At the HSE06 level, Mg2Ge2SbAs3 (C2) shows an energy of mixing from MgGeAs2 and MgGeSb2 in the I-42d structure of 12.76 meV/atom.

At the LAK level, MgGeSbAs (I212121) (remark: doubtful: it includes the strain energy of another functional's geometry) shows an energy of mixing from MgGeAs2 and MgGeSb2 in the I-42d structure of 29.71 meV/atom.